First-principles data

compound; space group; system; theory; remark; result
TiTa₂Nb₃C₃; #146; hafnium-on-titanium substitution, on 1 of 4 sublattice sites; OFR2; -; DOS near EF (about ±0.4 eV) 0.546 states/eV per atom
PH₄Br; #129; 2D sheet, N = 3 layers; rev-vdW-DF2; -; valence band maximum below the vacuum level 7.17 eV
Ba4Au3Zn; Pmm2; -; DFT (LDA); -; DOS near EF (about ±0.4 eV) 0.689 states/eV per atom
Ta₂NbWC₂; #156; -; PET-OMat-S (machine-learned potential); without LO-TO splitting; top zone-centre optical mode 640 cm^-1